According to LDA, anatase TiO2 with 2 Lu for Ti and 1 O vacancy in 16 formula units (lowest arrangement found, stress-free, space group Pm, the ideal anatase cell's axes a ≤ b) (remark: not checked against measurements) has a lattice constant a of 3.763 Å, a lattice constant b of 3.765 Å, a lattice constant c of 9.758 Å, a volume per formula unit of 34.56 Å³ and a largest deviation of a cell angle from 90° of 0.1 degrees. At the HSE06 level, B on Si's site next to interstitial H in β-Si3N4 [P63/m] (net spin 0 μB at charge 0 and 1 μB at charge -1, in a metastable form at charge 0) (remark: a lower electronic state was found; one charge is never the lowest (negative U); one vibration describes it poorly; from an extrapolated curve; such values missed their lab check) shows a Huang Rhys factor (charge -1, from the geometry of charge 0) of 35. According to CCSD(T)//ωB97X-D3(BJ), the gas-phase dissociative electron attachment e⁻ + Ga(NMe2)2 → Ga(NMe2) + NMe2⁻ (remark: not checked against measurements) has a thermochemical threshold energy at 0 K of 0.59 eV. According to transition-state theory on ωB97M-V//r²SCAN+rVV10, the reaction O-[C5H13O2Si]* + MoO2Cl2 → O-MoOCl2(O[C5H13O2Si])* at a full inhibitor layer of trimethoxy(propyl)silane (bound by Si(nPr)(OMe)3 + H* → SiC5H13O2* + CH4O; 2.8 per nm²), less one molecule per cell, on non-crystalline SiO2 with 4.1 surface OH groups per square nanometer (1.45 nm² cell, gas at 10 Pa) (remark: not checked against measurements; from a constrained structure, not a true saddle; one patch of a glass that a learned potential made; the product can fall back, so it assumes a further step that takes 1 s; the slab has a lower form; the true top may be higher; with estimated vibrations) has a log10 of the net rate per site in s⁻¹, ignoring competing reactions (250 °C) of -11.8, a log10 of the net rate per site in s⁻¹, ignoring competing reactions (400 °C) of -12.2 and a log10 of the net rate per site in s⁻¹, ignoring competing reactions (550 °C) of -12.5. According to r²SCAN+rVV10, the reaction MoCl5 → MoCl4* + Cl* at a full inhibitor layer of bis(dimethylamino)dimethylsilane (bound by SiMe2(NMe2)2 + H* → SiC4H12N* + C2H7N; 2.0 per nm²) on non-crystalline TiO2 with 4.1 surface OH groups per square nanometer (1.46 nm² cell) (remark: not checked against measurements; one patch of a glass that a learned potential made; the adsorbed precursor is ionized, so this holds only at about one per cell) has an activation barrier (from the adsorbed state) of 0.27 eV. According to PBEsol with a finer k-mesh on r²SCAN+rVV10 geometries, a shorted MIM capacitor with a wurtzite Al0.67Sc0.33N(0001) dielectric and Pt(111) electrodes (8 cation planes thick, ordered alloy with zigzag chains of the rarer cation, fcc Pt strained to fit the film, abrupt single-domain model, with Si in place of all the outermost cations at its top interface, polarized toward the top interface) (remark: the same calculation in HSE06 missed its lab check; an electrode reconstructed) has an electron barrier (interface that the polarization points away from) of 1.40 eV, an electron barrier (interface that the polarization points toward) of 2.09 eV, a hole barrier (interface that the polarization points away from) of 1.35 eV and a hole barrier (interface that the polarization points toward) of 0.66 eV. According to HSE06, a nitrogen vacancy defect neighboring the hydrogen interstitial in disilicon dinitride oxide [Cmc21, no. 36] (charge -1, spin 1/2, about C1 symmetry, nucleus: H with 1 Si at 1.54 Å, part of the defect, 1.54 Å from the atom with the most spin) (remark: this charge is never the stable one) has an isotropic ¹H hyperfine coupling a of 101 MHz, an axial ¹H hyperfine coupling b (A∥ = a + 2b) of -4.30 MHz, a net spin on the atom (in its Voronoi cell) of 0.127 electrons, a net s spin on the atom (in its PAW sphere) of 0.026 electrons and a net p spin on the atom (in its PAW sphere) of 0.001 electrons. According to scalar-relativistic r²SCAN, a pair of neutral N and Sn atoms in vacuum (lowest electronic state found, spin-unrestricted) has a net number of unpaired spins (0.45 Å apart) of 1, a net number of unpaired spins (0.5 Å apart) of 1, a net number of unpaired spins (0.6 Å apart) of 1, a net number of unpaired spins (0.7 Å apart) of 1, a net number of unpaired spins (0.8 Å apart) of 1 and a net number of unpaired spins (0.9 Å apart) of 1. According to r2SCAN, N on O's site next to a vacancy of O in monoclinic HfO2 [P21/c] (charge +3, on the O site with 3 Hf at 2.04 to 2.14 Å) (remark: such values missed their lab check) has an initial-state O 1s binding-energy shift from the perfect crystal (one atom 3.3 Å from the defect's centre) of 0.81 eV, an initial-state O 1s binding-energy shift from the perfect crystal (one atom 3.5 Å from the defect's centre) of 0.68 eV, an initial-state O 1s binding-energy shift from the perfect crystal (one atom 3.7 Å from the defect's centre, the lower in value of 2 sorts there) of 0.59 eV, an initial-state O 1s binding-energy shift from the perfect crystal (one atom 3.7 Å from the defect's centre, the higher in value of 2 sorts there) of 0.73 eV, an initial-state O 1s binding-energy shift from the perfect crystal (one atom 3.9 Å from the defect's centre) of 0.54 eV and an initial-state O 1s binding-energy shift from the perfect crystal (one atom 4.4 Å from the defect's centre) of 0.71 eV. At the r²SCAN-D4//ωB97X-D3(BJ) level, the gas-phase ion-pair formation e⁻ + SiHMe2Cl → SiMe2Cl⁺ + H⁻ + e⁻ (remark: not checked against measurements) shows a thermochemical threshold energy at 0 K of 9.89 eV. At the r²SCAN+rVV10 level, the reaction Ru(cymene)(chd) → Ru(cymene)* + chd* (with further changes of bonds; Ru(cymene)(chd) = (1,3-cyclohexadiene)(p-cymene)ruthenium) on bare C54-TiSi2(001) slab (1.57 nm² cell) (remark: this method missed its lab check on barriers; a higher saddle may lie on the way; the adsorbed molecule has a nearly broken bond; the slab has a lower form) shows an activation barrier (from the adsorbed state) of 0.73 eV. According to r2SCAN, Si on C's site next to a vacancy of C in C [Fd-3m] (in the lowest form on its migration path) (remark: this method missed its lab check) has a lowest principal value of the elastic dipole (positive if it expands the crystal) (charge -2, Fermi level at the valence band top) of -24.4 eV, a middle principal value of the elastic dipole (positive if it expands the crystal) (charge -2, Fermi level at the valence band top) of 25.4 eV and a highest principal value of the elastic dipole (positive if it expands the crystal) (charge -2, Fermi level at the valence band top) of 25.4 eV. According to r²SCAN+rVV10, polar orthorhombic (Pca21) Hf0.5Zr0.5O2 with Ti on 6.25% of the cation sites ((111) film at +3% biaxial strain, one quasi-random Hf15Zr15Ti2O64 cell, single domain, axis 1 the long one and 3 along the polarization as counted from fluorite) (remark: linear only in small strains) has a clamped-ion elastic constant C33 of 426 GPa. At the LDA level, vacancy-compensated Sc-doped Pca2₁ HfO2, Sc on 12.5% of cation sites and vacancies on 3.12% of O sites (stress-free, one quasi-random Hf28Sc4O62 cell, uniform polarization reversal with oxygen crossing the cation planes, through Pbcm) (remark: not checked against measurements) shows a switching barrier of 161.2 meV per formula unit, an energy of the reversed state relative to the start, with the dopants left in place of 6.6 meV per formula unit and a spontaneous polarization (half the charge switched along c) of 69.7 μC/cm². At the scalar-relativistic r²SCAN level, a pair of neutral Nb and Au atoms in vacuum (lowest electronic state found) shows a highest occupied orbital energy (1.4 Å apart) of -3.97 eV, a highest occupied orbital energy (1.5 Å apart) of -3.73 eV, a highest occupied orbital energy (1.6 Å apart) of -3.55 eV, a highest occupied orbital energy (1.8 Å apart) of -3.57 eV, a highest occupied orbital energy (2 Å apart) of -3.78 eV and a highest occupied orbital energy (2.2 Å apart) of -4.02 eV. At the CCSD(T)//ωB97X-D3(BJ) level, the gas-phase dissociative ionization e⁻ + SnH2(vinyl) → SnH2 + C2H3⁺ + 2 e⁻ (remark: not checked against measurements) shows a thermochemical threshold energy at 0 K of 10.68 eV. At the rev-vdW-DF2//r²SCAN+rVV10 level, H2O adsorbed on a full inhibitor layer of acetic acid (bound by AcOH + OH* → C2H3O2* + H2O; 3.4 per nm²) on amorphous WO3 with 4.1 OH/nm² (model of the native oxide on W) (1.46 nm² cell) (remark: r2SCAN+rVV10 missed its lab check on layers' densities and losses; one patch of a glass that a learned potential made) shows a molecular adsorption energy (negative if bound) of -0.84 eV. According to HSE06-D3(BJ)//r²SCAN+rVV10, the reaction Sc* + 3 F* + CH4(g) → Sc vacancy + ScF2(CH3)(g) + HF(g) at a top Sc atom (originally bonded to 5 F) on fivefold site of ScF3(100) (1.62 nm² cell) (remark: r2SCAN+rVV10 missed its lab check on which materials etch; the vacancy's form may be peculiar to r2SCAN+rVV10) has an overall reaction energy per atom removed of 8.36 eV. At the PBE0-D3(BJ)/SMD//B3LYP-D4 with no outer waters level, the aqueous conversion of [In(C2H4NO2)2(H2O)2]⁺ (octahedral, singlet, ligand bound by 2 amine N and 2 carboxyl O) to [In(C2H4NO2)(C2H5NO2)(OH)(H2O)2]⁺ (octahedral, singlet, ligand bound by 1 amine N and 2 carboxyl O, protonated at amine N) (balanced by liquid water; ligand, in any protonation state: glycinate) (remark: not checked against measurements) shows a standard Gibbs energy change at 25 °C of 21.2 kJ/mol. At the optB88-vdW//r²SCAN+rVV10 level, an inhibitor layer of ethanol (bound by EtOH → C2H5O* + ½ H2) on pristine Pt(111) (1.67 nm² cell) (remark: r2SCAN+rVV10 missed its lab check on layers' densities and losses) shows a reaction energy per added molecule (from 3.6 to 4.2 per nm²) of -0.15 eV and a reaction energy per added molecule (from 4.2 to 4.8 per nm²) of 0.05 eV. At the r2SCAN level, rhombohedral Cu9S5 shows a lattice constant a (hexagonal axes) of 3.850 Å and a lattice constant c (hexagonal axes) of 48.111 Å. According to harmonic transition-state theory on RPBE//rev-vdW-DF2, the bond scission of adsorbed CH3CH2CH2CH2 that gives CH3CH2CH2CH* and H* on cobalt (0001) has a log10 of the forward rate constant in s⁻¹ (200 °C) of 8.5, a log10 of the forward rate constant in s⁻¹ (300 °C) of 9.3, a log10 of the forward rate constant in s⁻¹ (400 °C) of 10.0 and a log10 of the backward rate constant in s⁻¹ (300 °C, per site at unit coverages) of 7.4. At the PBEsol with a finer k-mesh on r²SCAN+rVV10 geometries level, a slab of hexagonal wurtzite Al0.67Sc0.33N(0001) in contact on both sides with the (0001) surface of short-circuited rhenium electrodes (8 cation planes thick, ordered alloy with zigzag chains of the rarer cation, hcp Re strained to fit the film, abrupt single-domain model) (remark: the same calculation in r2SCAN+rVV10 missed its lab check; includes any change in the interface's bonding) shows a change in the electron barrier on polarization switching (pointing away from the electrode minus toward it) of -0.10 eV. At the RPBE//rev-vdW-DF2 level, the step MoI2* + H* → MoI* + HI* on the Si-terminated (112) facet of the tetragonal phase of MoSi2 (remark: this method puts whole depositions too far uphill) shows a reaction energy (each species adsorbed separately) of 1.78 eV.